Computed values

DFT-PBEsol gives YB6 [Pm-3m] (r2SCAN structure) a product ρλ of resistivity and mean free path (constant mean free path) of 15.6 ×10⁻¹⁶ Ω m².

DFT-r2SCAN predicts that LuRu [Pm-3m] (relaxed using the r2SCAN functional) has a product ρλ of resistivity and mean free path (constant mean free path) of 7.02 ×10⁻¹⁶ Ω m².

DFT-PBEsol gives fluorite-type nickel disilicide (relaxed using the r2SCAN functional) a product ρλ of resistivity and mean free path (constant mean free path) of 12.9 ×10⁻¹⁶ Ω m².

LAK predicts that YHg$_3$ [P6$_3$/mmc] (relaxed using the r2SCAN functional) has a product ρλ of resistivity and mean free path (constant mean free path, along a) of 13.8 ×10⁻¹⁶ Ω m², a product ρλ of resistivity and mean free path (constant mean free path, along c) of 14.1 ×10⁻¹⁶ Ω m² and a product ρλ of resistivity and mean free path (constant mean free path, from the conductivity's mean over directions) of 13.9 ×10⁻¹⁶ Ω m².

DFT-HSE06 predicts that Zr$_2$PdSb$_3$ [P-4m2] (relaxed using the r2SCAN functional) has a product ρλ of resistivity and mean free path (constant mean free path, along a) of 14.8 ×10⁻¹⁶ Ω m², a product ρλ of resistivity and mean free path (constant mean free path, along c) of 83.2 ×10⁻¹⁶ Ω m² and a product ρλ of resistivity and mean free path (constant mean free path, from the conductivity's mean over directions) of 20.4 ×10⁻¹⁶ Ω m².

DFT-PBEsol predicts that CoSn-type RhPb (remark: not checked against measurements; the lattice has imaginary phonons at 295 K in one or more functionals) has a product ρλ of resistivity and mean free path (constant mean free path, along a) of 49.2 ×10⁻¹⁶ Ω m², a product ρλ of resistivity and mean free path (constant mean free path, along c) of 6.41 ×10⁻¹⁶ Ω m² and a product ρλ of resistivity and mean free path (constant mean free path, averaged over directions) of 15.3 ×10⁻¹⁶ Ω m².

DFT-r2SCAN gives AgCuO$_2$ [C2/m] (r2SCAN-optimized geometry with lattice parameters b < c < a) (remark: its Fermi surface is small, so slight doping could change this greatly; it has a gap, or nearly one, in some functional, so may be no metal; the lattice has imaginary phonons at 295 K in one or more functionals) a product ρλ of resistivity and mean free path (constant mean free path, from the conductivity's mean over directions) of 171 ×10⁻¹⁶ Ω m².

DFT-PBEsol predicts that Y$_3$Pt$_2$Ga$_9$ [Immm] (relaxed using the r2SCAN functional, a the shortest axis and c the longest) has a product ρλ of resistivity and mean free path (constant mean free path, along a) of 15.9 ×10⁻¹⁶ Ω m², a product ρλ of resistivity and mean free path (constant mean free path, along b) of 17.7 ×10⁻¹⁶ Ω m², a product ρλ of resistivity and mean free path (constant mean free path, along c) of 36.0 ×10⁻¹⁶ Ω m² and a product ρλ of resistivity and mean free path (constant mean free path, from the conductivity's mean over directions) of 20.4 ×10⁻¹⁶ Ω m².

DFT-PBEsol gives Ta2Si [I4/mcm] (remark: not checked against measurements) a product ρλ of resistivity and mean free path (constant mean free path, along a) of 18.9 ×10⁻¹⁶ Ω m², a product ρλ of resistivity and mean free path (constant mean free path, along c) of 14.5 ×10⁻¹⁶ Ω m² and a product ρλ of resistivity and mean free path (constant mean free path, averaged over directions) of 17.2 ×10⁻¹⁶ Ω m².

DFT-HSE06 predicts that NiHg$_4$ [Im-3m] (relaxed using the r2SCAN functional) has a product ρλ of resistivity and mean free path (constant mean free path) of 22.8 ×10⁻¹⁶ Ω m².

r²SCAN with spin–orbit coupling gives C14 HfAl$_2$ [P6$_3$/mmc] (relaxed using the r2SCAN functional) a product ρλ of resistivity and mean free path (constant mean free path, along a) of 46.4 ×10⁻¹⁶ Ω m², a product ρλ of resistivity and mean free path (constant mean free path, along c) of 48.9 ×10⁻¹⁶ Ω m² and a product ρλ of resistivity and mean free path (constant mean free path, from the conductivity's mean over directions) of 47.2 ×10⁻¹⁶ Ω m².

DFT-HSE06 gives CaIr$_3$Si$_7$ [R-3c] (relaxed using the r2SCAN functional) a product ρλ of resistivity and mean free path (constant mean free path, along a) of 26.9 ×10⁻¹⁶ Ω m², a product ρλ of resistivity and mean free path (constant mean free path, along c) of 49.7 ×10⁻¹⁶ Ω m² and a product ρλ of resistivity and mean free path (constant mean free path, from the conductivity's mean over directions) of 31.8 ×10⁻¹⁶ Ω m².

DFT-HSE06 gives Y$_2$Ni$_{12}$P$_7$ [P-6] (relaxed using the r2SCAN functional) a product ρλ of resistivity and mean free path (constant mean free path, along a) of 51.4 ×10⁻¹⁶ Ω m², a product ρλ of resistivity and mean free path (constant mean free path, along c) of 12.9 ×10⁻¹⁶ Ω m² and a product ρλ of resistivity and mean free path (constant mean free path, from the conductivity's mean over directions) of 25.8 ×10⁻¹⁶ Ω m².

DFT-r2SCAN predicts that YAgSb$_2$ [P4/nmm] (relaxed using the r2SCAN functional) has a product ρλ of resistivity and mean free path (constant mean free path, along a) of 17.9 ×10⁻¹⁶ Ω m², a product ρλ of resistivity and mean free path (constant mean free path, along c) of 82.9 ×10⁻¹⁶ Ω m² and a product ρλ of resistivity and mean free path (constant mean free path, from the conductivity's mean over directions) of 24.3 ×10⁻¹⁶ Ω m².

DFT-PBEsol predicts that δ-Ni$_5$Ga$_3$ (a < b setting) (remark: not checked against measurements) has a product ρλ of resistivity and mean free path (constant mean free path, along a) of 11.2 ×10⁻¹⁶ Ω m², a product ρλ of resistivity and mean free path (constant mean free path, along b) of 15.9 ×10⁻¹⁶ Ω m², a product ρλ of resistivity and mean free path (constant mean free path, along c) of 12.4 ×10⁻¹⁶ Ω m² and a product ρλ of resistivity and mean free path (constant mean free path, averaged over directions) of 12.9 ×10⁻¹⁶ Ω m².

r²SCAN with spin–orbit coupling predicts that Mg2Ni3P [R-3m] (remark: not checked against measurements) has a product ρλ of resistivity and mean free path (constant mean free path, along a) of 16.7 ×10⁻¹⁶ Ω m², a product ρλ of resistivity and mean free path (constant mean free path, along c) of 6.00 ×10⁻¹⁶ Ω m² and a product ρλ of resistivity and mean free path (constant mean free path, averaged over directions) of 10.5 ×10⁻¹⁶ Ω m².